First-principles data

HSE06 at r²SCAN's lattice gives F on O's site next to Ge on Si's site in alpha-quartz SiO2 [P3221] (charge 0, C1 symmetry) a bond length F-Si (at the defect) of 1.570 Å. HISS predicts that N on O's site in amorphous Ga2O3 (mean over sites) (remark: a learned potential made the glass; not checked against measurements, and a related check on crystals missed; a single hole may be bound too weakly) has a transition level below conduction band (+1/0) of 2.18 eV, a transition level below conduction band (0/-1) of 1.86 eV, a transition level above valence band (+1/0) of 2.42 eV and a transition level above valence band (0/-1) of 2.75 eV. LAK on r²SCAN geometries predicts that an O vacancy (charge +1; the missing O was bonded to 1 In, 1 Ga and 2 Zn; nearest metals Ga at 1.9 Å, Zn at 2.2 Å, Zn at 2.3 Å, In at 2.5 Å and Zn at 3.3 Å) in amorphous InGaZnO4 (remark: not checked against measurements; a learned potential made the glass; it may ionize in a larger cell; this form is never the stable one in HSE06) has a standard deviation of the whole ESR pattern from In, Ga and H hyperfine splittings of 73.2 mT, a standard deviation of the whole ESR pattern from In, Ga and H hyperfine splittings (without the nucleus that adds most) of 28.0 mT and a participation ratio of the spin (as a share of a cell of about 170 atoms) of 0.049. rev-vdW-DF2 predicts that Ru(PF3) on O-precovered Ru(0001) (9.8 O/nm²) (lateral cell area: 1.02 nm²) has a net Bader charge on the adsorbate of 0.71 e, a work function change on adsorption of -0.46 eV and a highest harmonic wavenumber of the adsorbate of 854 cm-1. LAK on r²SCAN geometries gives SnO2 (P42/mnm) with Ce on 3.12% of the Sn sites (8.6×10²⁰ cm⁻³) (periodic array of neutral dopants, at the undoped r2SCAN lattice, no spin-orbit coupling) (remark: the same calculation in HSE06 missed its lab check) a theoretical change in the band gap on doping (between the host-like band edges) of 0.188 eV. ωB97M-V//ωB97X-D3(BJ) gives the gas-phase dissociation Rh(Me-amd)(CO)2⁻ → Rh(CO)2 + Me-amd⁻ (Me-amd: N,N'-dimethylacetamidinato) (remark: not checked against measurements) a dissociation energy at 0 K of 2.37 eV. PBE0-D3(BJ)/SMD//B3LYP-D4 gives the aqueous cleavage of the Si-O bond of SiF3-OSi(CH3)3 (a cluster model of a silylated oxide or low-k film) by acid hydrolysis with H3O⁺ (associative pathway, 3 additional explicit waters, etchant concentration 1 mol/L) (remark: this method missed its lab check) a Gibbs energy barrier at 25 °C (largest rise from the reactants or any minimum reached first) of 75.1 kJ/mol and a log10 of the Eyring rate per bond in s⁻¹ (25 °C, 1 mol/L of etchant) of -0.4. r²SCAN gives H_O (one H on an O site) in amorphous In-Ga-Zn oxide with In:Ga:Zn = 2:1:3 (site-averaged) (remark: a learned potential made the glass; not checked against measurements; the RPA puts such levels lower in energy; leaves out sites that trap nothing, so probably too deep for the whole film; some of its traps are shallow in r2SCAN, and may ionise in a larger cell) a transition level below conduction band (+1/-1) of -1.00 eV and a transition level below conduction band (+1/-1, after any downhill hop at each charge) of -1.04 eV. PBE0-D3(BJ)/SMD//B3LYP-D4 with no outer waters predicts that the aqueous conversion of [Ru(S2O3)(H2O)5]⁺ (octahedral, doublet, ligand bound by 1 S) to [Ru(S2O3)(H2O)4]⁺ (octahedral, doublet, ligand bound by 1 S and 1 sulfuryl O) (balanced by liquid water; ligand, in any protonation state: thiosulfate) (remark: not checked against measurements) has a standard Gibbs energy change at 25 °C of 10.2 kJ/mol. PBE0-D3(BJ) gives the gas-phase reaction W(NtBu)2(NMe2)2 → W(NtBu)2H(NMe2) + MeN=CH2 a magnitude of the transition state's imaginary frequency of 169 cm-1, a C-H distance in the transition state (breaking bond) of 1.923 Å, a W-N distance in the transition state (breaking bond) of 2.352 Å and a W-H distance in the transition state (forming bond) of 1.822 Å. PBEsol (partly with r²SCAN force constants) + T-matrix and Boltzmann transport gives Bi substituting for Ga (BiGa) in wurtzite GaN [P63mc] (N_defect = 1E+20 cm-3, zero defect charge) (remark: the same calculation in r2SCAN missed its lab check) a lattice thermal conductivity at 300 K (perpendicular to c) of 77.8 W/(m K) and a lattice thermal conductivity at 300 K (along c) of 75.9 W/(m K). r²SCAN+rVV10//rev-vdW-DF2 predicts that CHCHCHCCHO* → CHCHCHCCO* + H* on Cu(111) (remark: not checked against measurements) has a reaction energy (each species adsorbed separately) of 0.34 eV. scalar-relativistic Hartree-Fock predicts that an isolated system of one neutral lanthanum atom and one neutral bismuth atom (lowest-lying state found, unrestricted orbitals) (remark: unlike r2SCAN's) has a net number of unpaired spins (0.7 Å apart) of 4, a net number of unpaired spins (0.8 Å apart) of 6 and a net number of unpaired spins (2.4 Å apart) of 2. transition-state theory on ωB97M-V//r²SCAN+rVV10 gives the reaction N-Hf(NH2)(NMe2)2* + NH3 → N-Hf(NH2)2(NMe2)* + HNMe2 (co-reactant's ligand exchange; following N-H* + Hf(NMe2)4 → N-Hf(NMe2)3* + HNMe2 and then N-Hf(NMe2)3* + NH3 → N-Hf(NH2)(NMe2)2* + HNMe2; the grafted Hf is bonded to one NH and one NH2 of the surface) on β-Si3N4(0001) with 6.0 NH2 and 6.0 NH per nm² (1.50 nm² cell) (remark: r2SCAN+rVV10 missed its lab check on barriers; the products lie above the transition state) a log10 of the rate constant of crossing the barrier in s⁻¹ (from the adsorbed state, 300 °C) of 6.1 and a log10 of the rate constant of crossing the barrier in s⁻¹ (from the adsorbed state, 400 °C) of 7.2. ωB97X-D3(BJ) predicts that gaseous ZnCl2(thf)⁺ (doublet, cation of: dichloro(tetrahydrofuran)zinc) has a zero-point energy of 3.321 eV. scalar-relativistic Hartree-Fock predicts that an isolated system of one neutral chlorine atom and one neutral tin atom (lowest-lying state found, unrestricted orbitals) (remark: unlike r2SCAN's) has a net number of unpaired spins (0.4 Å apart) of 3. ωB97M-V/C-PCM//B3LYP-D4 predicts that F⁻-induced Si–Ge bond scission in the SiGe model cluster SiHF2-GeH3 in water (associative pathway, 3 additional explicit waters, etchant concentration 1 mol/L) (remark: this method missed its lab check; no saddle was found, so a constrained structure stands in for it; in ωB97M-V/SMD it lies below a neighboring minimum, so is no barrier from that side) has a Gibbs energy of the first transition state relative to the separated reactants (Si-F forms, 25 °C) of 36.2 kJ/mol. r²SCAN gives the P interstitial (P_i) in NiAl [Pm-3m] (ground-state configuration, P adjacent to 4 Ni and 4 Al, P2 gas as the P reservoir) (remark: not checked against measurements) a solution energy (without zero-point energy) of 3.34 eV and a solution energy (with zero-point energy) of 3.39 eV. r²SCAN+rVV10 on rescaled r²SCAN geometries gives the V_Ni–P complex in NiSi [Pnma] (P coordinated by 5 Ni and 3 Si, one Si displaced from its site onto the Ni sublattice, vacancy formation energy included, P from PH3 with H2 as by-product, removed Ni referenced to elemental Ni) (remark: not checked against measurements) a solution energy (without zero-point energy) of 2.73 eV and a solution energy (with zero-point energy from r2SCAN) of 2.55 eV. r²SCAN ΔSCF on HSE06 geometries predicts that an O atom (bonded to 1 Si at 1.69 Å and 2 Al at 1.76 to 1.91 Å; 2.5 Å from the defect's centre; 1.0 Å into the amorphous Al2O3 from the interface) at an O vacancy with added H (charge +1; 0.3 Å into the amorphous Al2O3 from the interface) in a stack of amorphous Al2O3 on an amorphous SiO2 substrate (remark: atoms' shifts narrowly missed their lab check; one small model of the interface; includes a wider rearrangement of the stack) has a core-level O 1s binding-energy shift (relative to the mean line inside the amorphous Al2O3 without the defect) of 1.61 eV. r²SCAN on HSE06 geometries predicts that a N-on-O antisite defect (NO) in Si2N2O [Cmc21] (charge +1, spin 1, about Cs symmetry, nucleus: N with 3 Si at 1.70 to 1.74 Å, 2.71 Å from the atom with the most spin, mean of 2 alike) (remark: HSE06, which gave the structure, may spread the hole too far) has a quadrupole coupling eQVzz/h of ¹⁴N of -1.61 MHz and a net spin on the atom (in its Voronoi cell) of 0.087 electrons. ωB97M-V//ωB97X-D3(BJ) gives gaseous [CuI]2 (name: copper monoiodide dimer) a change in the cation's energy on relaxing from the neutral's geometry of -0.20 eV and a change in the anion's energy on relaxing from the neutral's geometry (the anion is rearranged) of -0.86 eV. DLPNO-CCSD(T)/CBS//B3LYP-D4 plus ωB97M-V/SMD solvation gives the aqueous reaction H2O2 + Si2H6 → SiH3(OOH) + SiH4 (undissociated molecules at 1 mol/L in pure water, no explicit solvent) (remark: checked against only a few measurements) a Gibbs energy of reaction at 25 °C of -61.1 kJ/mol. GGA-PBEsol predicts that AgInSe2 [R-3m] (r2SCAN-optimized geometry) (remark: it has a gap, or nearly one, in some functional, so may be no metal; the lattice has imaginary phonons at 295 K in one or more functionals) has a mean Fermi velocity of 4.68 ×10⁵ m/s.